First-principles data

| Compound | Symmetry | Case | Theory | Remark | Result |
|---|---|---|---|---|---|
| Mg3PtAu2 | P4/mmm | (110) surface, 6.7 Å film | HSE12s | - | theoretical E_gap 0.0 eV |
| RbMgSbBr6 | P312 | (11-20) facet, 3.5 Å thick film | PBEsol+D3 | doubtful: the cell's symmetry or starting geometry may have kept it from a lower structure | ionization energy 6.2 eV |
| YCu4 | I4/mmm | (0 0 1) facet, 6.7 Å thick film | r2SCAN | - | work function 3.5 eV |
| HfNb2N3 | P-6m2 | C dopant on a N site (C_N) (site 1 of 3), site fraction 1/24 | r2SCAN | - | average DOS within approximately ±0.4 eV of the Fermi level 0.280 states/eV per atom |